formula, case, theory, remark, result
"4H-SiC(0001), with one H on each top Si atom, after adsorbing 1.0 O per nm²", "removal of one surface atom as Si(g), cell area 0.98 nm²", HSE06//r2SCAN+rVV10, not checked against measurements; an upper bound; on the hexagonally stacked one of this polytype's two terraces, "minimum removal energy over the sites sampled, any ligands coming from the surface 11.58 eV"
V_O defect in a stack of a-Al2O3 sandwiched between Ru(0001) electrodes, "site in the amorphous Al2O3 film with 3 Al bonds, 5.4 Å from the electrode's outermost plane at interface 1, 10.5×10¹³ cm⁻²", HSE06, one site in one model; only metastable here; includes a wider rearrangement of the stack; includes a false magnetism of the electrode; far spins add noise; not checked against measurements, "E^f at EF of the metal electrode, vs. O2 molecules 6.20 eV; oxygen scavenging energy of this site, with the O ending as an interstitial in the electrode interior (negative = favorable) 7.29 eV; reaction energy for moving this site's oxygen atom to the nearer interface (negative = exothermic) 3.17 eV"